Computed values

formula & space group & lab value & method & remark & result \\
\hline
α-PbO2-type SnO$_2$ & - & SnO2 (rutile, P42/mnm): electronic permittivity 4 (directional average), refractive index 2 (approximate) & DFT-LDA & - & lowest zone-center optical phonon frequency (negative if imaginary) 138.8 1/cm; mean high-frequency relative permittivity 4.593; n$_{avg}$ (long-wavelength limit, mean over directions) 2.143 \\
TlReS$_4$ & #141 & - & SevenNet-0 (machine-learned potential) & doubtful: it relaxed to a cell whose proportions differ from the given one's by over 8% & lowest zone-center optical phonon frequency (negative if imaginary) -76.66 1/cm \\